First-principles data

| crystal | system | functional | C$_Q$(⁷⁵As) [MHz] | net spin within the atom's Voronoi cell [electrons] |
|---|---|---|---|---|
| cubic GaAs | Te$_{\mathrm{As}}$–Ga$_{\mathrm{As}}$ pair, charge 0, spin 1/2, about Cs symmetry, nucleus: As with 4 Ga at 2.45 to 2.46 Å, 4.1 Å from the atom with the most spin, mean of 2 alike | r2SCAN on HSE06 geometries | 10.5 | 0.037 |